First-principles data

A neutral oxygen vacancy (next to 6 Mg) in Mg3CuO4 (space group Pm-3m, #221) (calculated in a cell of 32 atoms) was studied in r²SCAN, where its density of electronic states g(E) within roughly 0.4 eV on either side of the Fermi level equals 0.261 states/eV per atom. A neutral germanium vacancy (site 4 of 5) in ordered Sn0.125Ge0.625Si0.25 (space group R3m, #160) (calculated in a cell of 32 atoms) was studied in LDA, where its density of electronic states g(E) within roughly 0.4 eV on either side of the Fermi level equals 0.192 states/eV per atom. Within optB88-vdW, Li2Ga2SiGe (space group P-4m2) is found to have a density of electronic states g(E) within roughly 0.4 eV on either side of the Fermi level of 0.050 states/eV per atom. Na4Fe3ZnAs4 (space group Pmm2) was studied in WC, where its density of electronic states g(E) within roughly 0.4 eV on either side of the Fermi level equals 0.645 states/eV per atom, its spin polarization ratio near the Fermi energy equals -29.89 % and its largest on-site spin moment equals 2.425 μB. AlB2-type ScB2 (space group P6/mmm) was studied in r²SCAN, where its density of electronic states g(E) within roughly 0.4 eV on either side of the Fermi level equals 0.270 states/eV per atom. Within GGA-PBEsol, neutral interstitial aluminum in hexagonal close-packed Al (calculated in a cell of 72 atoms) is found to have a density of electronic states g(E) within roughly 0.4 eV on either side of the Fermi level of 0.461 states/eV per atom. Ti2HfVGe4Si4 (space group C222, #21) was studied in GGA-PBEsol, where its density of electronic states g(E) within roughly 0.4 eV on either side of the Fermi level equals 0.319 states/eV per atom and its enthalpy of mixing ΔH_mix from the F222 end members TiVGe2Si2 and TiHfGe2Si2 equals -3.308 meV/atom. Within PW91, ScTaB4 (space group Pmmm, #47) is found to have a density of electronic states g(E) within roughly 0.4 eV on either side of the Fermi level of 0.114 states/eV per atom. Within GGA-PBE, PbGe (space group F-43m, #216) is found to have a density of electronic states g(E) within roughly 0.4 eV on either side of the Fermi level of 0.182 states/eV per atom. An arsenic atom occupying a silicon lattice site (next to 4 Pd and 2 Pt) in PtPdSi2 (space group P4mm, #99) (sublattice concentration 1/16) was studied in GGA-PBE, where its density of electronic states g(E) within roughly 0.4 eV on either side of the Fermi level equals 0.265 states/eV per atom. Hf3ZrN4 (space group Pm-3m) was studied in revTPSS, where its density of electronic states g(E) within roughly 0.4 eV on either side of the Fermi level equals 0.312 states/eV per atom and its enthalpy of mixing ΔH_mix from the Fm-3m end members ZrN and HfN equals 2.951 meV/atom. Neutral antisite tungsten on the germanium sublattice in W5Ge3 (space group P6_3/mcm, #193) (calculated in a cell of 32 atoms) was studied in GGA-PBE, where its density of electronic states g(E) within roughly 0.4 eV on either side of the Fermi level equals 0.634 states/eV per atom. Within LDA, Zr6CoInSb (space group P-62m, #189) is found to have a density of electronic states g(E) within roughly 0.4 eV on either side of the Fermi level of 1.001 states/eV per atom. Within GGA-PBE, tetragonal CsO2 (remark: doubtful) is found to have a density of electronic states g(E) within roughly 0.4 eV on either side of the Fermi level of 1.332 states/eV per atom. A neutral carbon interstitial defect in β-WB (space group Cmcm, #63) (calculated in a cell of 28 atoms) was studied in GGA-PBEsol, where its density of electronic states g(E) within roughly 0.4 eV on either side of the Fermi level equals 0.371 states/eV per atom. A titanium atom occupying a tantalum lattice site in TaCrAlC (space group P-3m1, #164) (dopant: Ti, 12.5%) was studied in GGA-PBEsol (remark: doubtful: the average over energy may be far from the value at the Fermi level itself, and can even change the other way), where its density of electronic states g(E) within roughly 0.4 eV on either side of the Fermi level equals 0.569 states/eV per atom.